Calculated properties

With PBEsol+DMFT, we obtain for ZrTi2N2O3 (C2/m) a maximum dynamically screened moment of a d shell in the paramagnetic state of 0.000 Bohr magnetons and a max. d-shell μ_inst of 1.236 Bohr magnetons.
With PBEsol+SOC, we obtain for the (001) surface of Ni8Sb (I4/mmm) (3.6 Å film) a net spin moment of 0.44 μ_B/atom.
With r²SCAN+D3(BJ)-ATM, we obtain for the (110) BaInTaO5 surface (C2/c) (11.0 Å film) an E_vac − E_VBM of 5.52 eV.
Calculations on a neutral iron-site vacancy (VFe) in TaFeAs (Pnma) (24-atom cell) with r2SCAN yield a mean outward displacement of first-shell atoms from the defect site of -0.110 Å and a max. displacement of host atoms of 0.153 Å.